## rhombohedral Nb1 S1 Se1 (R3m)
rev-vdW-DF2 results
calculated band gap: 0.00 eV

## orthorhombic Al2 Ga2 N1 P3 (Amm2), 1 + 1 superlattice
SCAN results
calculated band gap: 0.00 eV